Calculated properties

- MnNi6Sb (P-6m2), point defect Pt(Ni) (site 2 of 2), 1 in 18: HSE06 (remark: not the ground state) density of states within about 0.4 eV of the Fermi energy 0.311 states/eV per atom, degree of spin polarisation around EF -22.41 %, M_tot per cell 22.48 μ_B, maximum site-projected spin moment 4.089 μ_B
- Sr2Sb (I4/mmm), point defect Ga(Sb), 1 in 10: HSE06+SOC M_tot per cell 1.995 μ_B, maximum site-projected spin moment 0.199 μ_B, largest absolute orbital contribution to an atom's magnetic moment 0.001 μ_B
- Fe8Pt (I4/mmm), (100)-oriented surface, 8.6 Å film: vdW-DF2 density of states within about 0.2 eV of the Fermi energy 1.285 states/eV per atom, degree of spin polarisation around EF -15.06 %, maximum site-projected spin moment 2.760 μ_B
- MgH2OCl2 (Pnma), (100)-oriented surface, 13.2 Å film: N12-SX ionisation energy 8.1 eV
- Li3SbNi2O6 (C2/m): HISS net spin moment 0.3 μB per atom
- BaIr2 (P4_332): r²SCAN+SOC density of states within about 0.4 eV of the Fermi energy 0.573 states/eV per atom
- Cd2P3I (C2/c), point defect Te(I), 1 in 6: r2SCAN lattice constant a 8.319 angstrom, cell parameter along the b axis 9.392 angstrom, unit-cell parameter c 7.513 angstrom, mean dopant–neighbour distance over the 4 closest atoms 2.997 angstrom, relative change in volume per atom -0.856 %
- romarchite (tin monoxide), point defect Br(O), 1 in 16: r²SCAN+rVV10 density of states within about 0.4 eV of the Fermi energy 0.109 states/eV per atom
- Hg2ZnS3 (Cmc2_1), (100)-oriented surface, 12.1 Å film: HISS (remark: doubtful: it includes the strain energy of another functional's geometry) surface formation energy 0.2 J m-2
- PtTa2S4Se2 (C2/m): rVV10 average volume per atom 21 Å³ per atom
- Rh4Pt (I4/m): r2SCAN density of states within about 0.2 eV of the Fermi energy 1.385 states/eV per atom
- BaGa2O4 (barium gallate) (Ama2): HSE06 calculated max. energy gap near EF 4.827 eV, calculated energy gap between occupied and unoccupied states 4.827 eV